DFT results

HSE06 ΔSCF on r²SCAN geometries run on InGaZnO4 (P2/m), Hf on In's site next to Li on Zn's site, Ga and Zn ordered in rows, charge 0, on the In site with 6 O at 2.17 to 2.23 Å, atom: Li with 5 O at 1.97 to 2.28 Å, part of the defect (remark: such values missed their lab check, which had only other elements) finished: core-level Li 1s binding-energy shift (relative to Li on Zn's site at charge -1) = 0.42 eV
HSE06 ΔSCF on r²SCAN geometries run on wurtzite ZnO (P63mc), Li on Zn's site next to a vacancy of O, charge -1, atom: Li with 3 O at 1.90 to 1.91 Å, part of the defect (remark: such values missed their lab check, which had only other elements) finished: core-level Li 1s binding-energy shift (relative to Li on Zn's site at charge -1) = 0.49 eV
PBEsol ΔSCF on r²SCAN geometries run on c-silicon, aluminum–lithium defect pair (Al_Si–Li_i), charge 0, atom: Li with 1 Al at 2.44 Å and 9 Si at 2.48 to 2.78 Å, part of the defect (remark: such values missed their lab check, which had only other elements; one k-point can split like atoms by about 0.3 eV) finished: core-level Li 1s binding-energy shift (relative to interstitial Li at charge +1) = -0.48 eV
PBEsol ΔSCF on r²SCAN geometries run on alpha-quartz SiO2 (P3221), N on O's site next to interstitial Li, charge 0, atom: Li with 1 N at 1.93 Å, 3 O at 2.00 to 2.02 Å and 2 Si at 2.52 to 2.60 Å, part of the defect (remark: such values missed their lab check, which had only other elements) finished: core-level Li 1s binding-energy shift (relative to interstitial Li at charge +1) = -1.93 eV